compound; symmetry; method; result
Sc12In3Sn; No. 123; DFT (r2SCAN); "scandium 3d occupation number per atom 1.8; band center ε_3d − EF of occupied Sc states -1.11 eV; indium 5s occupation number per atom 1.2; band center ε_5s − EF of occupied In states -5.91 eV; indium 5p occupation number per atom 2.9; band center ε_5p − EF of occupied In states -1.93 eV"
Tl3Sn2TaS6; C2/m; r2SCAN+rVV10; "thallium 6s occupation number per atom 1.9; occupied Tl 6s band center relative to the valence band maximum -5.41 eV; thallium 6p occupation number per atom 1.0; tin 5s occupation number per atom 1.8; occupied Sn 5s band center relative to the valence band maximum -5.91 eV; tin 5p occupation number per atom 1.6"
Pt5Al; No. 12; DFT (r2SCAN); "platinum 5d occupation number per atom 9.0; band center ε_5d − EF of occupied Pt states -3.53 eV; aluminum 3p occupation number per atom 2.2; band center ε_3p − EF of occupied Al states -5.21 eV"
CaPdAuBi; No. 216; DFT (r2SCAN); "palladium 4d occupation number per atom 9.6; band center ε_4d − EF of occupied Pd states -2.54 eV; gold 5d occupation number per atom 9.8; band center ε_5d − EF of occupied Au states -4.80 eV; bismuth 6s occupation number per atom 1.9; band center ε_6s − EF of occupied Bi states -11.29 eV"
ZnHSe; C2/m; r2SCAN+rVV10; "zinc 3d occupation number per atom 10; occupied Zn 3d band center relative to the valence band maximum -6.43 eV; hydrogen 1s occupation number per atom 1.0; occupied H 1s band center relative to the valence band maximum -5.03 eV; selenium 4p occupation number per atom 5.1; occupied Se 4p band center relative to the valence band maximum -2.20 eV"
Ru2HfSb; No. 123; DFT (r2SCAN); "ruthenium 4d occupation number per atom 7.5; band center ε_4d − EF of occupied Ru states -2.98 eV; hafnium 5d occupation number per atom 2.9; band center ε_5d − EF of occupied Hf states -3.74 eV; antimony 5s occupation number per atom 1.4; band center ε_5s − EF of occupied Sb states -11.29 eV"
Cs2YUSe4; No. 10; r2SCAN+rVV10; "selenium 4p occupation number per atom 4.8; occupied Se 4p band center relative to the valence band maximum -3.43 eV"
half-Heusler MnAuSn; -; DFT (r2SCAN); "manganese 3d occupation number per atom 5.4; band center ε_3d − EF of occupied Mn states -3.36 eV; gold 5d occupation number per atom 9.6; band center ε_5d − EF of occupied Au states -5.56 eV; tin 5s occupation number per atom 1.6; band center ε_5s − EF of occupied Sn states -7.53 eV"
Ti2CoNi; No. 38; DFT (r2SCAN); "titanium 3d occupation number per atom 2.9; band center ε_3d − EF of occupied Ti states -2.05 eV; cobalt 3d occupation number per atom 7.9; band center ε_3d − EF of occupied Co states -1.98 eV; nickel 3d occupation number per atom 8.8; band center ε_3d − EF of occupied Ni states -2.52 eV"
Er2Co12P7; No. 174; DFT (r2SCAN); "erbium 5d occupation number per atom 2.5; cobalt 3d occupation number per atom 7.9; band center ε_3d − EF of occupied Co states -2.26 eV; phosphorus 3p occupation number per atom 3.7; band center ε_3p − EF of occupied P states -5.52 eV"
BaLaAuO3; Cmcm; DFT (r2SCAN); "gold 5d occupation number per atom 9.3; occupied Au 5d band center relative to the valence band maximum -3.13 eV; oxygen 2p occupation number per atom 5.0; occupied O 2p band center relative to the valence band maximum -1.84 eV"
MgCdSnO4; No. 74; DFT (r2SCAN); "oxygen 2p occupation number per atom 5.2; occupied O 2p band center relative to the valence band maximum -1.86 eV"
LaCuAl; P21/c; DFT (r2SCAN); "lanthanum 5d occupation number per atom 2.3; band center ε_5d − EF of occupied La states -1.98 eV; lanthanum 4f occupation number per atom 0.2; band center ε_4f − EF of occupied La states -1.58 eV; copper 3d occupation number per atom 9.7; band center ε_3d − EF of occupied Cu states -3.48 eV"
Cu2ZrTeSe2; No. 12; DFT (r2SCAN); "copper 3d occupation number per atom 9.7; occupied Cu 3d band center relative to the valence band maximum -2.92 eV; zirconium 4d occupation number per atom 2.9; tellurium 5s occupation number per atom 1.8; occupied Te 5s band center relative to the valence band maximum -12.08 eV; tellurium 5p occupation number per atom 4.6"
ErNiGa; Pnma; DFT (r2SCAN); "gallium 4p occupation number per atom 2.5; band center ε_4p − EF of occupied Ga states -2.52 eV"
SrLaPt2In4; Amm2; DFT (r2SCAN); "lanthanum 5d occupation number per atom 2.1; band center ε_5d − EF of occupied La states -2.55 eV; lanthanum 4f occupation number per atom 0.2; band center ε_4f − EF of occupied La states -1.84 eV; platinum 5d occupation number per atom 9.1; band center ε_5d − EF of occupied Pt states -3.35 eV"
LaTiGe; I4/mmm; DFT (r2SCAN); "germanium 4s occupation number per atom 1.4; band center ε_4s − EF of occupied Ge states -8.22 eV; germanium 4p occupation number per atom 3.2; band center ε_4p − EF of occupied Ge states -2.06 eV"
Sr2Pd3O8; No. 12; DFT (r2SCAN); "palladium 4d occupation number per atom 7.9; occupied Pd 4d band center relative to the valence band maximum -3.93 eV; oxygen 2p occupation number per atom 4.9; occupied O 2p band center relative to the valence band maximum -3.03 eV"
Gd2Si2O7; P21/c; DFT (r2SCAN); "oxygen 2p occupation number per atom 5.1; occupied O 2p band center relative to the valence band maximum -2.19 eV"
Ba5V5O14; C2; r2SCAN+U; "barium 5p occupation number per atom 5.9; occupied Ba 5p band center relative to the valence band maximum -12.86 eV; vanadium 3d occupation number per atom 3.1; occupied V 3d band center relative to the valence band maximum -3.80 eV; oxygen 2p occupation number per atom 5.0; occupied O 2p band center relative to the valence band maximum -4.44 eV"
PrBe13; No. 226; DFT (r2SCAN); "praseodymium 5d occupation number per atom 2.1; band center ε_5d − EF of occupied Pr states -2.48 eV"
Sr5In2Al3Sn; No. 187; DFT (r2SCAN); "indium 5s occupation number per atom 1.4; band center ε_5s − EF of occupied In states -5.24 eV; indium 5p occupation number per atom 2.9; band center ε_5p − EF of occupied In states -1.80 eV; aluminum 3p occupation number per atom 2.5; band center ε_3p − EF of occupied Al states -2.65 eV"
RbY(SeO3)2; Pnma; DFT (r2SCAN); "rubidium 4p occupation number per atom 6.0; occupied Rb 4p band center relative to the valence band maximum -8.62 eV; yttrium 4d occupation number per atom 1.2; occupied Y 4d band center relative to the valence band maximum -3.20 eV; selenium 4p occupation number per atom 2.1; occupied Se 4p band center relative to the valence band maximum -4.72 eV"
Y3CAs; No. 63; DFT (r2SCAN); "yttrium 4d occupation number per atom 2.0; carbon 2p occupation number per atom 3.4; band center ε_2p − EF of occupied C states -1.96 eV; arsenic 4s occupation number per atom 1.5; band center ε_4s − EF of occupied As states -11.04 eV; arsenic 4p occupation number per atom 4.0"
C7H4OBr2; P21/m; r2SCAN+rVV10; "bromine 4p occupation number per atom 5.0; occupied Br 4p band center relative to the valence band maximum -2.85 eV"
RbAcSiTe4; No. 11; r2SCAN+rVV10; "tellurium 5s occupation number per atom 1.7; occupied Te 5s band center relative to the valence band maximum -10.45 eV; tellurium 5p occupation number per atom 4.5; occupied Te 5p band center relative to the valence band maximum -1.90 eV"
Y2PdPt; No. 11; DFT (r2SCAN); "yttrium 4d occupation number per atom 1.9; band center ε_4d − EF of occupied Y states -2.49 eV; palladium 4d occupation number per atom 9.3; band center ε_4d − EF of occupied Pd states -3.32 eV; platinum 5d occupation number per atom 9.0; band center ε_5d − EF of occupied Pt states -3.52 eV"
Ca8PdAu2; No. 8; DFT (r2SCAN); "palladium 4d occupation number per atom 9.7; band center ε_4d − EF of occupied Pd states -3.00 eV; gold 5d occupation number per atom 9.8; band center ε_5d − EF of occupied Au states -4.87 eV"
Cs2Zn2Si8O19; No. 5; DFT (r2SCAN); "oxygen 2p occupation number per atom 5.2; occupied O 2p band center relative to the valence band maximum -3.05 eV"
Ni7CuZn4; No. 2; DFT (r2SCAN); "nickel 3d occupation number per atom 9.0; band center ε_3d − EF of occupied Ni states -1.71 eV; copper 3d occupation number per atom 9.7; band center ε_3d − EF of occupied Cu states -3.17 eV; zinc 3d occupation number per atom 10; band center ε_3d − EF of occupied Zn states -7.55 eV"
ErMnGe; No. 62; DFT (r2SCAN); "erbium 5d occupation number per atom 2.2; band center ε_5d − EF of occupied Er states -2.36 eV; manganese 3d occupation number per atom 5.5; band center ε_3d − EF of occupied Mn states -3.12 eV; germanium 4s occupation number per atom 1.4; band center ε_4s − EF of occupied Ge states -9.07 eV"
KNaPo5; No. 8; r2SCAN+rVV10; "potassium 3p occupation number per atom 6.0; band center ε_3p − EF of occupied K states -14.54 eV; polonium 6p occupation number per atom 4.3; band center ε_6p − EF of occupied Po states -2.45 eV"